Calculated properties

According to harmonic transition-state theory on optB88-vdW//rev-vdW-DF2, H2* + F* → HF* + H* on the aluminum-terminated (110) surface of Al3Ta (remark: the same calculation in rev-vdW-DF2 missed its lab check on barriers) has a log10 of the forward rate constant in s⁻¹ (200 °C, per site at unit coverages) of -6.8, a log10 of the forward rate constant in s⁻¹ (300 °C, per site at unit coverages) of -3.8, a log10 of the forward rate constant in s⁻¹ (400 °C, per site at unit coverages) of -1.7 and a log10 of the backward rate constant in s⁻¹ (300 °C, per site at unit coverages) of 12.0.

According to r²SCAN + T-matrix and Boltzmann transport, P_i in 4H-SiC (4H polytype, charge +3, no free-carrier scattering, 1e20 defects/cm³, averaged over directions) (remark: this method missed its lab check on dopants that give free carriers; the defect's scattering is probably a little low) has a lattice thermal conductivity at 300 K (with only the defect's force-constant change, as if it had no mass) of 281 W/(m K).

According to PBEsol ΔSCF on r²SCAN+rVV10 geometries, an S atom (in C4H9S; bonded to C, and to 3 Mo of the surface) of reacted BuSH (split into C4H9S (on Mo) and H (on Mo)) on adsorbate-free Mo(110) (coverage 0.89 per nm²) (remark: not checked against measurements; other products may be lower) has a core-level S 2p3/2 binding-energy shift (relative to S bonded to H and C in gaseous BuSH, after adding the adsorbate-free surface's work function) of -1.53 eV.

At the HSE06 on r²SCAN geometries level, an O atom (neighbours Ga at 1.89 Å (which has 4 O), In at 2.04 Å (5 O), In at 2.06 Å (3 O); 2.52 Å from the defect) at an O vacancy holding one H (charge 0; as H on metal; the missing O was bonded to 4 In; nearest metals In at 2.1 Å, In at 2.1 Å, In at 2.6 Å, In at 2.6 Å and In at 2.9 Å) in amorphous In-Ga-Zn-O (In:Ga:Zn = 3:1:1) (remark: not checked against measurements; a learned potential made the glass; it may ionize in a larger cell; this form is never the stable one in HSE06) shows an isotropic ¹⁷O hyperfine coupling of -40.2 MHz, a principal ¹⁷O hyperfine value (smallest in size) of -27.4 MHz, a principal ¹⁷O hyperfine value (middle in size) of -27.7 MHz and a principal ¹⁷O hyperfine value (largest in size) of -65.5 MHz.

According to RPBE ΔSCF on r²SCAN+rVV10 geometries, a C atom (in CH3S; bonded to 3 H and S) of reacted MeSH (split into CH3S (on Ru) and H (on Ru)) on adsorbate-free Ru(0001) (coverage 0.99 per nm²) (remark: its lab check passed, but had no case like this; other products may be lower) has a core-level C 1s binding energy (from the Fermi level, calibrated to one measured line) of 284.89 eV.

At the transition-state theory on HSE06-D3(BJ)//r²SCAN+rVV10 level, the reaction O-H* + Ti(OiPr)4 → O-Ti(OiPr)3* + iPrOH (first ligand exchange) on hydroxylated anatase TiO2(001), with 4.7 terminal OH per nm² (1.28 nm² cell) (remark: r2SCAN+rVV10 missed its lab check on barriers; a barrierless path may exist; a lower path may exist; the products lie above the transition state) shows a log10 of the rate constant of crossing the barrier in s⁻¹ (from the adsorbed state, 100 °C) of 10.7, a log10 of the rate constant of crossing the barrier in s⁻¹ (from the adsorbed state, 200 °C) of 11.1, a log10 of the rate constant of crossing the barrier in s⁻¹ (from the adsorbed state, 300 °C) of 11.3 and a log10 of the rate constant of crossing the barrier in s⁻¹ (from the adsorbed state, 400 °C) of 11.5.

At the LAK on r²SCAN geometries level, an In atom (bonded to 6 O at 2.07 to 2.37 Å) in amorphous In2O3 (defect-free, quenched sample 2) (remark: such values missed their lab check, which had only other elements; a learned potential made the glass) shows a quadrupole coupling C_Q of ¹¹⁵In of 122 MHz.

At the a collision-limit estimate on ωB97M-V//PBE0-D3(BJ) level, the gas-phase reaction SnCl3(OCH2CF3) → SnCl3 + OCH2CF3 (remark: not checked against measurements) shows a log10 of an upper bound on the high-pressure rate constant in s⁻¹ (200 °C) of -13.8, a log10 of an upper bound on the high-pressure rate constant in s⁻¹ (300 °C) of -7.9 and a log10 of an upper bound on the high-pressure rate constant in s⁻¹ (400 °C) of -3.7.

According to DD-r²SCAN, F_O in ferroelectric orthorhombic HfO2 (in its lowest form at each charge) (remark: not checked against measurements) has a relaxation volume (charge -1, Fermi level at the valence band top) of 4.3 Å³, a relaxation volume (charge -1, Fermi level at the conduction band bottom) of 2.5 Å³, a slope of the formation energy with tensile biaxial strain in the (001) plane (charge -1, Fermi level at the valence band top) of 17 meV/% and a slope of the formation energy with tensile strain under uniaxial stress along [100] (charge -1, Fermi level at the valence band top) of 24 meV/%.

At the rev-vdW-DF2 level, CH3CH(CH3)NC adsorbed on Ni(111) shows a shortest bond from adsorbate C to surface Ni of 1.93 Å, a longest C-N bond length within the adsorbate of 1.45 Å and a C-C bond length within the adsorbate of 1.53 Å.

At the rev-vdW-DF2 level, a vacancy of Se in free-standing monolayer MoSSe (Janus 2H) (remark: such values missed their lab check) shows a transition level above valence band (0/-1) of 1.45 eV, a transition level below conduction band (0/-1) of 0.17 eV and a transition level relative to the vacuum level (0/-1) of -4.42 eV.

At the rev-vdW-DF2 level, Nb(110) with adsorbed H2O and no other surface species or termination layer (coverage 0.81 per nm², reacted: split into OH (on Nb) and H (on Nb), 1 O-H bond opened) (remark: the same calculation in r2SCAN+rVV10 missed its lab check; other products may be lower) shows a reactive adsorption energy from the gas (negative if exothermic) of -2.91 eV.

At the DFT-PBEsol level, HfO2:Dy (Pca2₁, 12.5% cation-site substitution, 3.12% of O sites vacant for charge balance) (stress-free, one quasi-random Hf28Dy4O62 cell, single domain, axis 1 the long one and 3 along the polarization as counted from fluorite) (remark: not checked against measurements) shows an elastic constant C44 of 74 GPa, an elastic constant C55 of 54 GPa and an elastic constant C66 of 100 GPa.

According to ωB97M-V/SMD//B3LYP-D4, the first intermediate in the aqueous cleavage of the Hf-O bond of Hf(OH)3-OHf(OH)3 (a cluster model of HfO2) by F⁻ (no further explicit waters, etchant at 1 mol/L, a path on which the metal first binds the new group; at this point: with the bond whole and a new group other than water on the metal) has a Hf-O Wiberg bond order (bond to the leaving group) of 0.79, an intrinsic atomic orbital charge on the central Hf of 1.78 e, an intrinsic atomic orbital charge on the leaving O of -0.88 e and a Hf-F Wiberg bond order (new bond) of 0.60.

According to PBEsol on r²SCAN geometries, substitutional Sc on the Ga site at the (0001) extrinsic stacking fault in Ga1 N1 (P6_3mc) (charge 0) (remark: not checked against measurements) has a segregation energy (on the site nearest the fault plane, negative if bound) of 0.104 eV and a segregation energy (on the lowest site near the fault, negative if bound) of 0.022 eV.

At the binary-encounter-Bethe (BEB) theory on Hartree-Fock orbitals with an ωB97M-V threshold level, gaseous HfCl3(OSiMe3) (name: trichloro(trimethylsiloxo)hafnium) (remark: not checked against measurements; Hartree-Fock's electronic state may differ from DFT's) shows an electron-impact ionization rate coefficient (Maxwellian electrons, kT = 2 eV) of 3.3e-16 m³/s, an electron-impact ionization rate coefficient (Maxwellian electrons, kT = 3 eV) of 3.5e-15 m³/s, an electron-impact ionization rate coefficient (Maxwellian electrons, kT = 5 eV) of 2.7e-14 m³/s and an electron-impact ionization rate coefficient (Maxwellian electrons, kT = 10 eV) of 1.6e-13 m³/s.